Calculated properties

1. Mo2N (I41/amd), Co migration by the vacancy mechanism, on Mo's site, paired with a vacancy of Mo: optB86b-vdW on r2SCAN geometries magnetic moment of Co (at the transition state) 0.51 μB
2. zinc oxide (P63mc, No. 186), substitutional Co on the Zn site at the (10-10) IDB*, charge state 0: r2SCAN meta-GGA magnetic moment of Co (on the site nearest the fault plane) 2.61 μB, magnetic moment of Co (far from the fault) 2.61 μB
3. molybdenum phosphide (P-6m2, No. 187), vacancy-assisted Co migration, substitutional on the P site, paired with V_P: RPBE on r2SCAN geometries magnetic moment of Co (at the transition state) 1.06 μB
4. MoC (P-6m2), Co migration by the interstitial mechanism: optB86b-vdW on r2SCAN geometries magnetic moment of Co (at the transition state) 0.0 μB
5. ruthenium aluminide (Pm-3m, No. 221), Co on the Al site: optB86b-vdW on r2SCAN geometries magnetic moment of Co 1.27 μB
6. Ru (P63/mmc), Co on Ru's site at the top of the slip by 1/3[-12-10] on (10-10): r2SCAN meta-GGA magnetic moment of Co (on the site nearest the fault plane) 1.87 μB, magnetic moment of Co (far from the fault) 1.54 μB
7. osmium (P63/mmc, No. 194), vacancy-assisted Co migration, substitutional on the Os site, paired with V_Os: PBEsol on r2SCAN geometries magnetic moment of Co (in the lowest state) 0.0 μB
8. Ti5Si3 (P63/mcm), Co on Ti's site, the lowest of the inequivalent sites: RPBE on r2SCAN geometries magnetic moment of Co 0.53 μB
9. nickel monoaluminide (Pm-3m, No. 221), vacancy-assisted Co migration, substitutional on the Ni site, paired with V_Ni: PBEsol on r2SCAN geometries magnetic moment of Co (at the transition state) 0.0 μB
10. tantalum (P42/mnm, No. 136), Co substitutional, most favorable crystallographically distinct site: optB86b-vdW on r2SCAN geometries magnetic moment of Co 0.0 μB